Relaxed structures from a DFT study of a free-standing (111) film of 2 cation layers cut from polar orthorhombic (Pca21) HfO2; polar axis c, 1×2 cell, with 1 × (O²⁻ added on the positive face and O²⁻ taken off on the negative face) per 90 Å² cell, faces named by its polarization as cut

They can include metastable forms, forms that only their symmetry keeps from distorting, and reference structures, such as a clean host or a free molecule. Many lattices were held, and may come from another functional. Learned potentials proposed many of the starting structures, and made any amorphous part.

A film (16 Hf and 32 O atoms), relaxed in r2SCAN+rVV10:
48
Lattice="7.1084 0 0 7.0753 12.638 0 0 0 19.5" pbc="T T F"
O 9.379 6.641 7.024
O 1.083 0.01 7.369
O 3.55 2.2 7.415
O 5.179 6.121 7.352
O 7.183 9.039 7.529
O 12.303 11.943 7.56
O 6.713 2.501 7.922
O 8.745 4.044 7.922
Hf 3.303 5.248 7.955
O 10.745 8.922 7.982
Hf 1.692 1.815 8.117
Hf 5.551 7.969 8.226
Hf 7.088 11.243 8.218
Hf 5.049 1.297 8.349
Hf 6.766 4.687 8.278
Hf 8.847 8.024 8.354
O 7.207 6.66 8.84
Hf 10.918 10.892 8.771
O 4.936 4.247 9.022
O 3.336 0.188 9.151
O 8.829 10.449 9.165
O 5.605 9.985 9.305
O 10.036 6.495 9.449
O 6.643 0.056 9.586
O 1.777 2.045 10.072
O 5.202 7.629 10.179
O 4.78 1.897 10.269
O 7.163 4.487 10.27
O 8.255 8.301 10.389
O 10.798 10.803 10.812
Hf 5.341 3.711 10.987
O 3.377 4.343 11.083
Hf 7.054 6.713 11.157
Hf 8.862 10.063 11.221
Hf 3.38 0.628 11.293
Hf 5.281 9.376 11.338
Hf 10.585 6.479 11.38
Hf 6.842 0.3 11.522
Hf 8.738 3.408 11.518
O 6.886 10.671 11.586
O 8.768 12.191 11.766
O 6.858 2.445 11.939
O 5.342 5.635 11.859
O 10.468 8.529 11.934
O 8.704 5.877 12.013
O 5.044 0.05 12.239
O 6.425 8.126 12.377
O 2.745 2.111 12.476

A film (16 Hf and 32 O atoms), relaxed in r2SCAN+rVV10:
48
Lattice="7.1084 0 0 7.0753 12.638 0 0 0 19.1" pbc="T T F"
O 12.239 11.404 7.016
O 0.967 0.088 7.214
O 9.505 6.499 7.212
O 3.51 2.641 7.296
O 8.429 4.094 7.419
O 6.993 8.899 7.359
O 5.156 5.865 7.487
O 10.716 8.931 7.806
O 6.659 2.489 7.892
Hf 6.914 11.277 7.915
Hf 1.576 1.9 7.989
Hf 3.204 4.761 7.968
Hf 8.778 8.06 8.081
Hf 5.392 7.878 8.165
Hf 6.698 4.66 8.25
Hf 10.919 10.945 8.398
Hf 4.876 1.798 8.56
O 3.301 0.385 8.713
O 7.165 6.741 8.817
O 8.693 10.328 8.904
O 4.978 3.827 9.179
O 12.652 10.057 9.213
O 13.109 12.635 9.196
O 2.426 3.205 9.536
O 10.348 5.789 9.622
O 1.104 1.119 9.853
O 9.013 7.956 10.101
O 7.183 4.62 10.235
O 5.106 7.747 10.155
O 10.652 11.042 10.491
O 4.788 1.663 10.659
Hf 2.773 0.483 10.795
Hf 7.159 6.846 10.896
Hf 8.944 9.857 10.969
Hf 6.646 0.539 11.08
Hf 5.395 3.82 11.192
Hf 12.302 9.804 11.202
Hf 8.868 3.628 11.332
Hf 10.629 6.592 11.303
O 7.092 8.93 11.547
O 8.373 11.811 11.476
O 5.544 5.885 11.783
O 6.87 2.599 11.872
O 3.573 4.393 11.894
O 8.685 6.004 11.902
O 10.579 8.867 11.932
O 12.818 11.596 11.893
O 2.391 1.89 12.084

A film (16 Hf and 32 O atoms), relaxed in r2SCAN+rVV10:
48
Lattice="7.1084 0 0 7.0753 12.638 0 0 0 19.4" pbc="T T F"
O 9.024 10.932 6.997
O 3.116 2.933 7.313
O 4.625 6.264 7.285
O 12.23 11.826 7.373
O 8.521 5.67 7.513
O 7.156 8.682 7.536
O 0.455 0.407 7.591
O 6.863 2.753 7.937
Hf 3.333 4.895 7.966
Hf 7.197 10.961 7.979
O 10.464 8.785 8.121
Hf 10.506 10.92 8.241
Hf 5.631 1.013 8.294
Hf 1.776 1.785 8.296
Hf 5.334 7.889 8.311
Hf 8.686 7.655 8.462
Hf 7.093 4.599 8.696
O 3.36 0.484 8.9
O 5.641 9.844 9.103
O 4.967 4.41 9.188
O 6.868 6.581 9.244
O 8.947 3.764 9.266
O 8.639 10.852 9.41
O 9.991 6.357 9.455
O 13.418 12.28 9.567
O 5.188 1.885 10.117
O 4.953 7.737 10.288
O 8.38 8.338 10.342
O 1.178 1.563 10.359
O 10.887 10.98 10.538
O 6.959 4.173 10.871
Hf 4.899 3.743 11.048
Hf 3.782 0.444 11.078
Hf 12.367 9.571 11.142
Hf 8.802 3.372 11.213
Hf 9.043 10.121 11.241
O 3.142 4.656 11.311
Hf 7.126 12.62 11.308
Hf 6.846 6.832 11.417
Hf 10.427 6.752 11.377
O 7.04 10.645 11.585
O 3.34 2.293 11.86
O 5.162 5.734 11.942
O 9.107 12.193 11.933
O 10.501 8.851 11.998
O 5.41 0.21 12.209
O 8.597 6.338 12.185
O 6.283 8.366 12.403

A film (16 Hf and 32 O atoms), relaxed in r2SCAN+rVV10:
48
Lattice="7.1084 0 0 7.0753 12.638 0 0 0 19.5" pbc="T T F"
O 6.558 9.498 6.98
O 5.406 4.639 7.21
O 4.071 7.019 7.154
O 8.838 5.346 7.257
O 3.333 2.285 7.611
O 8.712 12.245 7.635
O 12.047 12.162 7.799
Hf 3.557 4.359 7.933
O 6.866 2.421 8.012
Hf 5.391 8.27 8.02
O 10.483 9.226 8.043
Hf 9.435 7.267 8.073
Hf 6.867 11.164 8.086
Hf 7.115 4.561 8.155
O 7.108 6.933 8.478
Hf 10.311 11.178 8.585
Hf 1.519 1.484 8.719
Hf 5.045 1.51 8.655
O 8.861 3.583 9.216
O 10.337 5.938 9.315
O 5.657 9.979 9.264
O 6.874 0.179 9.404
O 4.603 3.529 9.433
O 8.377 10.489 9.386
O 3.267 0.546 9.557
O 8.962 7.923 10.021
O 6.778 4.841 10.184
O 5.176 7.674 10.187
Hf 7.248 6.918 10.578
O 10.664 10.795 10.577
O 5.324 1.612 10.678
O 1.249 1.644 10.787
Hf 10.501 6.831 11.173
Hf 12.311 9.576 11.165
Hf 5.163 3.69 11.35
Hf 8.514 3.703 11.254
Hf 8.69 10.086 11.27
Hf 6.795 0.305 11.464
O 6.688 10.947 11.541
Hf 3.379 0.724 11.592
O 8.738 5.793 11.63
O 7.112 8.572 11.718
O 3.258 2.836 11.938
O 4.591 5.488 11.964
O 10.57 8.702 12.028
O 8.858 12.079 12.036
O 6.89 3.232 12.283
O 4.986 0.092 12.52

A film (16 Hf and 32 O atoms), relaxed in r2SCAN+rVV10:
48
Lattice="7.1084 0 0 7.0753 12.638 0 0 0 19.5" pbc="T T F"
O 8.373 4.84 6.977
O 8.355 12.383 7.275
O 4.749 3.733 7.541
O 5.794 6.26 7.455
O 7.361 9.085 7.493
O 2.845 2.281 7.579
O 12.401 12.052 7.605
O 6.725 2.183 7.729
Hf 6.642 4.445 7.948
O 10.886 9.022 7.904
Hf 4.759 1.634 8.048
Hf 2.826 4.395 8.065
Hf 7.165 11.107 8.113
Hf 5.694 7.988 8.283
Hf 1.31 1.352 8.504
Hf 8.996 8.319 8.648
O 9.997 6.479 8.739
Hf 11.064 10.957 8.7
O 3.346 0.286 9.121
O 8.357 3.583 9.195
O 5.746 10.008 9.344
O 8.975 10.369 9.269
O 7.339 7.359 9.413
O 7.101 12.525 9.57
O 6.173 4.829 9.881
O 4.936 2.082 9.95
O 3.431 4.426 10.145
O 4.993 7.668 10.269
O 1.593 1.511 10.643
O 9.457 8.259 10.64
O 11.111 11.086 10.716
Hf 10.457 6.408 10.758
Hf 3.675 0.685 11.181
Hf 8.808 3.521 11.183
Hf 6.73 6.474 11.151
Hf 5.153 3.648 11.284
Hf 5.517 9.467 11.436
Hf 0.226 0.068 11.499
O 8.626 5.646 11.513
Hf 9.42 10.175 11.501
O 7.24 10.679 11.699
O 5.475 0.441 12.047
O 6.987 3.261 11.998
O 4.91 5.621 11.953
O 3.433 2.651 12.058
O 9.273 12.187 12.143
O 6.676 8.094 12.244
O 10.944 9.405 12.523

A film (16 Hf and 32 O atoms), relaxed in r2SCAN+rVV10:
48
Lattice="7.1084 0 0 7.0753 12.638 0 0 0 19.2" pbc="T T F"
O 8.724 4.976 6.981
O 4.603 6.306 7.256
O 8.474 12.252 7.251
O 3.244 2.245 7.395
O 7.138 9.003 7.387
O 12.357 11.933 7.436
O 7.071 2.214 7.708
O 5.214 3.785 7.731
O 10.623 8.959 7.845
Hf 3.377 4.79 7.994
Hf 5.402 7.863 8.042
Hf 7.052 11.122 8.006
Hf 5.069 1.684 8.051
Hf 7.188 4.419 8.107
Hf 1.696 1.338 8.283
Hf 8.706 8.162 8.484
Hf 10.951 10.898 8.601
O 7.106 6.623 8.654
O 3.458 0.236 9.07
O 8.836 3.618 9.078
O 9.829 6.586 9.086
O 5.576 9.916 9.169
O 8.846 10.298 9.154
O 14.019 12.542 9.431
O 4.995 2.036 9.963
O 3.88 4.622 10.03
O 5.136 7.521 10.032
O 6.75 4.511 10.194
O 1.619 1.479 10.381
O 8.122 8.252 10.404
O 10.901 10.899 10.687
Hf 6.895 6.566 10.946
Hf 10.578 6.455 10.986
Hf 3.549 0.623 11.114
Hf 8.632 3.472 11.07
Hf 5.342 9.36 11.184
Hf 8.984 10.075 11.184
Hf 7.156 0.254 11.341
Hf 5.179 3.582 11.295
O 6.973 10.677 11.503
O 8.757 5.605 11.577
O 10.457 8.573 11.662
O 6.994 2.587 11.924
O 3.337 2.682 11.907
O 5.119 5.576 11.948
O 9.025 12.109 11.921
O 5.27 0.288 12.01
O 6.316 8.007 12.219
